First-principles data

* tetragonal BiOCl, sheet, thickness of 2 layers: HSE06@PBE calculated direct band gap 4.314 eV [lab value: bulk BiOCl (P4/nmm): smallest direct gap 3.5 eV (298 K, optical absorption)]